| Formula | Symmetry | Functional | Remark | Result |
|---|---|---|---|---|
| AgTiZr | P4/nmm, no. 129 | EAM (force field) | - | stiffness matrix element C44 57.48 GPa; Voigt-Reuss-Hill Poisson ratio ν_VRH 0.377; polycrystalline longitudinal sound velocity 4.447 km s⁻¹; transverse wave speed cT in a polycrystalline solid 1.975 km s⁻¹; elastic Debye temperature θD 245.7 K |
| BiTiLaO6 | P312, no. 149 | SevenNet-l3i5 (machine-learned potential) | - | stiffness matrix element C44 46.37 GPa; Voigt-Reuss-Hill Poisson ratio ν_VRH 0.338; polycrystalline longitudinal sound velocity 5.316 km s⁻¹; transverse wave speed cT in a polycrystalline solid 2.631 km s⁻¹; elastic Debye temperature θD 358.5 K |
| AgRuMgSi | F-43m, no. 216 | PBEsol | - | stiffness matrix element C44 45.98 GPa; direction-averaged Drude plasma frequency 6.062 eV; direction-averaged resistivity scaling figure of merit (ρ0λ) 9.164 10⁻¹⁶ Ω m²; Voigt-Reuss-Hill Poisson ratio ν_VRH 0.415; polycrystalline longitudinal sound velocity 4.976 km s⁻¹; transverse wave speed cT in a polycrystalline solid 1.901 km s⁻¹ |
| Pb2CdSnSe4 | R3m | MACE-MPA-0 (machine-learned potential) | - | stiffness matrix element C44 21.93 GPa; Voigt-Reuss-Hill Poisson ratio ν_VRH 0.342; polycrystalline longitudinal sound velocity 3.123 km s⁻¹; transverse wave speed cT in a polycrystalline solid 1.529 km s⁻¹; elastic Debye temperature θD 168.8 K |
| AgCs5Br4 | I4/mmm, no. 139 | PET-MAD-S 1.6 (machine-learned potential) | - | stiffness matrix element C44 2.89 GPa; Voigt-Reuss-Hill Poisson ratio ν_VRH 0.280; polycrystalline longitudinal sound velocity 2.154 km s⁻¹; transverse wave speed cT in a polycrystalline solid 1.191 km s⁻¹; elastic Debye temperature θD 107.5 K |
| Sr2Rh3Zn | R-3m | PET-MAD-S 1.6 (machine-learned potential) | - | stiffness matrix element C44 30.23 GPa; Voigt-Reuss-Hill Poisson ratio ν_VRH 0.329; polycrystalline longitudinal sound velocity 4.297 km s⁻¹; transverse wave speed cT in a polycrystalline solid 2.170 km s⁻¹; elastic Debye temperature θD 271.4 K |
| SnCaBa | P4/nmm, no. 129 | PBEsol | - | stiffness matrix element C44 13.54 GPa; Voigt-Reuss-Hill Poisson ratio ν_VRH 0.261; polycrystalline longitudinal sound velocity 3.397 km s⁻¹; transverse wave speed cT in a polycrystalline solid 1.932 km s⁻¹; elastic Debye temperature θD 191.4 K; hole eff. mass (directional harmonic avg.) 0.286 m_0 |
| CuPt2Zr | I4/mmm, no. 139 | EAM (force field) | doubtful: it relaxed to a cell whose proportions differ from the given one's by over 8% | stiffness matrix element C44 43.55 GPa; Voigt-Reuss-Hill Poisson ratio ν_VRH 0.410; polycrystalline longitudinal sound velocity 3.786 km s⁻¹; transverse wave speed cT in a polycrystalline solid 1.479 km s⁻¹; elastic Debye temperature θD 198.9 K |
| LaRu2BGe2 | P4/mmm | PBEsol | - | stiffness matrix element C44 71.53 GPa; direction-averaged Drude plasma frequency 3.967 eV; unscreened plasma energy in the basal plane 3.453 eV; Drude plasma energy ħω_p along the c axis 4.833 eV; direction-averaged resistivity scaling figure of merit (ρ0λ) 16.13 10⁻¹⁶ Ω m²; product of resistivity and electron mean free path in the ab plane 19.69 10⁻¹⁶ Ω m² |
| NiTiLaAs2 | I-4m2, no. 119 | PET-OMat-S (machine-learned potential) | - | stiffness matrix element C44 31.56 GPa; Voigt-Reuss-Hill Poisson ratio ν_VRH 0.331; polycrystalline longitudinal sound velocity 4.415 km s⁻¹; transverse wave speed cT in a polycrystalline solid 2.219 km s⁻¹; elastic Debye temperature θD 274.9 K |
| NiSiGe | F-43m | optPBE-vdW | - | stiffness matrix element C44 38.68 GPa; direction-averaged Drude plasma frequency 6.283 eV; direction-averaged resistivity scaling figure of merit (ρ0λ) 10.56 10⁻¹⁶ Ω m²; Voigt-Reuss-Hill Poisson ratio ν_VRH 0.366; polycrystalline longitudinal sound velocity 5.162 km s⁻¹; transverse wave speed cT in a polycrystalline solid 2.376 km s⁻¹ |
| WZr4HfN6 | P3m1, no. 156 | PET-MAD-S 1.6 (machine-learned potential) | - | stiffness matrix element C44 139.0 GPa; Voigt-Reuss-Hill Poisson ratio ν_VRH 0.228; polycrystalline longitudinal sound velocity 6.766 km s⁻¹; transverse wave speed cT in a polycrystalline solid 4.019 km s⁻¹; elastic Debye temperature θD 586.0 K |
| AlYLaMg | F-43m, no. 216 | HSE06 | - | stiffness matrix element C44 55.81 GPa; Voigt-Reuss-Hill Poisson ratio ν_VRH 0.210; polycrystalline longitudinal sound velocity 4.789 km s⁻¹; transverse wave speed cT in a polycrystalline solid 2.902 km s⁻¹; elastic Debye temperature θD 318.3 K |
| Al3Ga2InSb6 | P3m1, no. 156 | PET-OMat-S (machine-learned potential) | - | stiffness matrix element C44 21.00 GPa; Voigt-Reuss-Hill Poisson ratio ν_VRH 0.260; hardness (Vickers, empirical estimate) 3.712 GPa; polycrystalline longitudinal sound velocity 4.004 km s⁻¹; transverse wave speed cT in a polycrystalline solid 2.281 km s⁻¹; elastic Debye temperature θD 239.7 K |
| In3CuP2S2 | P-4m2, no. 115 | PBEsol | - | stiffness matrix element C44 36.81 GPa; Voigt-Reuss-Hill Poisson ratio ν_VRH 0.324; polycrystalline longitudinal sound velocity 4.718 km s⁻¹; transverse wave speed cT in a polycrystalline solid 2.409 km s⁻¹; elastic Debye temperature θD 282.3 K |
| Al2CaAs2 | R-3m, no. 166 | SevenNet-0 (machine-learned potential) | - | stiffness matrix element C44 22.16 GPa; Voigt-Reuss-Hill Poisson ratio ν_VRH 0.291; polycrystalline longitudinal sound velocity 5.013 km s⁻¹; transverse wave speed cT in a polycrystalline solid 2.723 km s⁻¹; elastic Debye temperature θD 314.7 K |
| W5Nb2 | R-3m, no. 166 | PET-MAD-S 1.6 (machine-learned potential) | - | stiffness matrix element C44 97.51 GPa; Voigt-Reuss-Hill Poisson ratio ν_VRH 0.288; polycrystalline longitudinal sound velocity 4.542 km s⁻¹; transverse wave speed cT in a polycrystalline solid 2.478 km s⁻¹; elastic Debye temperature θD 323.1 K |
| KNaZn2Sb2 | P-3m1 | PET-OMAD-S+D3(BJ) (machine-learned potential) | - | stiffness matrix element C44 16.22 GPa; Voigt-Reuss-Hill Poisson ratio ν_VRH 0.206; polycrystalline longitudinal sound velocity 3.668 km s⁻¹; transverse wave speed cT in a polycrystalline solid 2.232 km s⁻¹; elastic Debye temperature θD 249.1 K |
| Sr3Y4O9 | R3 | SevenNet-0 (machine-learned potential) | - | stiffness matrix element C44 32.13 GPa; Voigt-Reuss-Hill Poisson ratio ν_VRH 0.318; polycrystalline longitudinal sound velocity 5.862 km s⁻¹; transverse wave speed cT in a polycrystalline solid 3.027 km s⁻¹; elastic Debye temperature θD 395.7 K |
| AuSrO2 | P4/mmm, no. 123 | PET-OMAD-S (machine-learned potential) | - | stiffness matrix element C44 27.10 GPa; Voigt-Reuss-Hill Poisson ratio ν_VRH 0.308; polycrystalline longitudinal sound velocity 4.269 km s⁻¹; transverse wave speed cT in a polycrystalline solid 2.247 km s⁻¹; elastic Debye temperature θD 304.9 K |
| MoNbSi4 | P4/mmm, no. 123 | SevenNet-0 (machine-learned potential) | - | stiffness matrix element C44 48.30 GPa; Voigt-Reuss-Hill Poisson ratio ν_VRH 0.358; polycrystalline longitudinal sound velocity 6.702 km s⁻¹; transverse wave speed cT in a polycrystalline solid 3.149 km s⁻¹; elastic Debye temperature θD 434.6 K |
| CdMg4Se5 | R3m, no. 160 | PET-MAD-S 1.6 (machine-learned potential) | - | stiffness matrix element C44 15.38 GPa; Voigt-Reuss-Hill Poisson ratio ν_VRH 0.338; polycrystalline longitudinal sound velocity 4.353 km s⁻¹; transverse wave speed cT in a polycrystalline solid 2.153 km s⁻¹; elastic Debye temperature θD 240.2 K |
| RbK2LaBr6 | R3 | MACE-MPA-0 (machine-learned potential) | - | stiffness matrix element C44 4.66 GPa; Voigt-Reuss-Hill Poisson ratio ν_VRH 0.356; polycrystalline longitudinal sound velocity 2.397 km s⁻¹; transverse wave speed cT in a polycrystalline solid 1.134 km s⁻¹; elastic Debye temperature θD 108.0 K |
| Hf3Si3N8 | R-3m, no. 166 | MACE-MPA-0 (machine-learned potential) | - | stiffness matrix element C44 78.09 GPa; Voigt-Reuss-Hill Poisson ratio ν_VRH 0.317; polycrystalline longitudinal sound velocity 6.353 km s⁻¹; transverse wave speed cT in a polycrystalline solid 3.287 km s⁻¹; elastic Debye temperature θD 494.3 K |
| Zn4AuTi | P6/mmm, no. 191 | SevenNet-0 (machine-learned potential) | - | stiffness matrix element C44 20.35 GPa; Voigt-Reuss-Hill Poisson ratio ν_VRH 0.389; polycrystalline longitudinal sound velocity 4.289 km s⁻¹; transverse wave speed cT in a polycrystalline solid 1.831 km s⁻¹; elastic Debye temperature θD 247.9 K |
| RhNaTe2 | R-3m, no. 166 | PET-OMat-S (machine-learned potential) | - | stiffness matrix element C44 10.46 GPa; Voigt-Reuss-Hill Poisson ratio ν_VRH 0.305; polycrystalline longitudinal sound velocity 2.833 km s⁻¹; transverse wave speed cT in a polycrystalline solid 1.500 km s⁻¹; elastic Debye temperature θD 168.6 K |
| CuAuHf2 | P4/mmm, no. 123 | PET-OMAD-S (machine-learned potential) | - | stiffness matrix element C44 53.77 GPa; Voigt-Reuss-Hill Poisson ratio ν_VRH 0.425 |
| InAgAuCa | F-43m, no. 216 | HSE06 | - | stiffness matrix element C44 23.71 GPa; Voigt-Reuss-Hill Poisson ratio ν_VRH 0.363; polycrystalline longitudinal sound velocity 3.117 km s⁻¹; transverse wave speed cT in a polycrystalline solid 1.446 km s⁻¹; elastic Debye temperature θD 173.7 K |
| AgTlS | P-6m2, no. 187 | PBEsol | - | stiffness matrix element C44 14.09 GPa; Voigt-Reuss-Hill Poisson ratio ν_VRH 0.377; polycrystalline longitudinal sound velocity 2.853 km s⁻¹; transverse wave speed cT in a polycrystalline solid 1.267 km s⁻¹; elastic Debye temperature θD 149.3 K |
| CdAg2GeTe4 | I-4, no. 82 | SevenNet-l3i5 (machine-learned potential) | - | stiffness matrix element C44 14.79 GPa; Voigt-Reuss-Hill Poisson ratio ν_VRH 0.360; polycrystalline longitudinal sound velocity 2.929 km s⁻¹; transverse wave speed cT in a polycrystalline solid 1.372 km s⁻¹; elastic Debye temperature θD 142.6 K |
| PtZr2S4Se2 | P3m1, no. 156 | MACE-MPA-0+D3(BJ) (machine-learned potential) | - | stiffness matrix element C44 10.66 GPa; Voigt-Reuss-Hill Poisson ratio ν_VRH 0.250 |
| MnTa3 | P4/mmm, no. 123 | PET-OMAD-S (machine-learned potential) | - | stiffness matrix element C44 45.89 GPa; Voigt-Reuss-Hill Poisson ratio ν_VRH 0.378; polycrystalline longitudinal sound velocity 4.170 km s⁻¹; transverse wave speed cT in a polycrystalline solid 1.844 km s⁻¹; elastic Debye temperature θD 246.9 K |